Calculated properties

formula; symmetry; functional; G [GPa]; Young's modulus E [GPa]; lab value
CrAsS₃; No. 2; r2SCAN+rVV10; 21; 54; -
CaRuO4; P-1; r2SCAN; 40; 105; -
Ni₃Si (trinickel silicide); No. 194; r2SCAN; 79; 213; Ni3Si (Pm-3m): Young's modulus 139.3 GPa
Ni₂PdSe₂; No. 139; r2SCAN; 41; 110; -
Np2NiIr3; R-3m; r2SCAN; 79; 209; -
Fe3ZnC; R-3m; r2SCAN; 93; 233; -
α-bismuth oxide; -; r2SCAN+rVV10; 33; 86; Bi2O3 (β (tetragonal)): Young's modulus 90 GPa (490 nm film on fused quartz, (021) oriented, nanoindentation)
TiSi (titanium monosilicide); No. 225; r2SCAN; 28; 78; TiSi (Pnma): Young's modulus 214.84 GPa
TlUO₂(HSeO₃)(SeO₃); No. 14; r2SCAN; 12; 31; -
BaAuZn; No. 194; r2SCAN; 10; 28; -
Heusler Fe₂VSi; -; r2SCAN; 131; 325; -
Sc3NbPd12; P4/mmm; r2SCAN; 80; 207; -
AcIr3Ga2; P6/mmm; r2SCAN; 88; 227; -
Ge3WO6; C2/c; r2SCAN+rVV10; 17; 42; -
CaZrSi2O7; C2; r2SCAN; 66; 172; -
YTa7O19; P-6c2; r2SCAN; 57; 156; -